Simulation summary

According to HSE06-D3(BJ)//r2SCAN+rVV10 with a ωB97M-V cluster correction, the etch step (*Si)2(*SiH)Si• + BCl3(g) → (*Si)2(*SiH)SiCl + BCl2(g) (the dangling bond taking Cl from BCl3) on Si(100)(2×1) with two H atoms per dimer (one on each Si) (1.18 nm² cell) (remark: not checked against measurements) has an energy of adsorption before reaction (negative = favourable) of -0.45 eV, a ΔE (separated reactants → separated products) of 0.87 eV, an energy of the adsorbed products relative to the separated reactants of 0.63 eV and an energy required to desorb the volatile reaction product of 0.24 eV.